## H2O* → OH* + H* on Mo(110) precovered with 4.5 N(CH3)2/nm², 1.12 nm² cell
r2SCAN+rVV10//rev-vdW-DF2 results
remark: the same calculation in rev-vdW-DF2 missed its lab check on clean surfaces' barriers; the layer rearranges into a higher form than its reference, and a lower one may exist; it binds differently on the clean surface
change in apparent activation energy relative to the clean surface, both measured from the gas phase: 0.50 eV

## the reaction CH3CH2I* → CH2CH2I* + H* on Ru(0001) precovered with 3.1 Me-amd per nm², 1.59 nm² cell, Me-amd: N,N'-dimethylacetamidinate
r2SCAN+rVV10//rev-vdW-DF2 results
remark: the same calculation in rev-vdW-DF2 missed its lab check on clean surfaces' barriers; only an estimate, as no saddle converged; a reactant or product has no intact minimum; the clean surface's cell may differ in width; the clean surface's value is doubtful; further bonds break past the saddle
change in apparent activation energy relative to the clean surface, both measured from the gas phase: 1.37 eV

## CH3OH* dissociation to CH3O* and H* on Rh(111) with 1.9 preadsorbed methylcyclopentadienyl groups per nm², 1.57 nm² cell
optB88-vdW//rev-vdW-DF2 results
remark: the same calculation in rev-vdW-DF2 missed its lab check on clean surfaces' barriers; it binds differently on the clean surface; the clean surface's cell may differ in width
change in apparent activation energy relative to the clean surface, both measured from the gas phase: -0.09 eV

## dissociation of adsorbed SiH3Cl into SiH3* and Cl* on Si-terminated WSi2(112) (tetragonal phase) bearing 9.6 CO per nm², 1.24 nm² cell
rev-vdW-DF2 results
remark: this method missed its lab check on clean surfaces' barriers; the layer has a lower arrangement that the search missed; the surface itself rearranges; counts from the reactant's rearranged layer; the top may be too high, as its layer is in a higher form than the reactant's; the search may have missed a lower arrangement of the layer; may include a further rebuilding of the surface; the layer is metastable; it binds differently on the clean surface
change in apparent activation energy relative to the clean surface, both measured from the gas phase: 1.12 eV

## the reaction MoI4* + H* → MoI3* + HI* on Si-terminated Mo3Si(110) precovered with 14.8 H per nm², 1.35 nm² cell
r2SCAN+rVV10//rev-vdW-DF2 results
remark: the same calculation in rev-vdW-DF2 missed its lab check on clean surfaces' barriers; the barrier may be far too high, as the path may not begin at the reactant's lowest pose; the layer rearranges into a higher form than its reference, and a lower one may exist; only an estimate, as no saddle converged
change in apparent activation energy relative to the clean surface, both measured from the gas phase: 1.32 eV